HoCuSb₂ in P4/nmm, #129 was studied in r2SCAN, where its unscreened plasma frequency equals 5.1 eV, its rms electron speed at EF equals 0.87 ×10⁶ m/s, its N_↑(EF) + N_↓(EF) equals 0.30 per eV per atom, its EPC constant λ equals 0.42, its electron-phonon coupling parameter for transport equals 0.47 and its phonon energy at which the cumulative transport electron-phonon coupling reaches half its total equals 12 meV. Sc₂CoNiAl in Imm2, #44 was studied in r2SCAN, where its unscreened plasma frequency equals 4.3 eV, its rms electron speed at EF equals 0.41 ×10⁶ m/s, its N_↑(EF) + N_↓(EF) equals 0.67 per eV per atom, its EPC constant λ equals 0.41, its electron-phonon coupling parameter for transport equals 0.40 and its phonon energy at which the cumulative transport electron-phonon coupling reaches half its total equals 20 meV.